First-principles data

We ran r²SCAN+D3(BJ)-ATM+SOC on the (11-20) facet of zirconium titanium nitride (Zr2TiN) in P6_3/mmc, No. 194 (4.8 Å thick layer) and found that its density of states within about 0.2 eV of the Fermi energy is 1.193 states/eV per atom.

We ran HSE12s on the (100) surface of RhPt8Pd2 in C2/m (13.6 Å film) and found that its work function φ is 5.1 eV.

We ran vdW-DF3-opt1 on a (010)-cut slab of lanthanum silver silicide (La2AgSi) (~9 Å thick, indexed on the ordered crystal's axes, outermost Ag replaced by Li) and found that its work function φ is 3.0 eV.

We ran DFT (PBEsol) on Sr3Al2Ge4 in C2/m and found that its formation energy per atom is -0.5 eV/atom.

When a Cr substitutional on In (CrIn) in wolframite indium orthoniobate (1/4 substitution) is calculated with vdW-DF2 (remark: doubtful: it includes the strain energy of another functional's geometry), the energy of substitution is -1.0 eV.

When the (100) facet of HfRhPtIn intermetallic in I-4m2, No. 119 (8.4 Å thick layer) is calculated with MACE-MPA-0 (machine-learned potential), the E_surf is 1.4 J/m².

When the (001) facet of BaMgAg intermetallic in Pnma, No. 62 (17.9 Å thick layer) is calculated with r2SCAN meta-GGA, the work function φ is 2.2 eV.

We ran r2SCAN meta-GGA on a neutral Rh vacancy (VRh) in FeRhNi2 intermetallic in I4/mmm, No. 139 (36-atom host supercell, chemical potentials taken from the elemental phases) and found that its formation energy is 1.9 eV.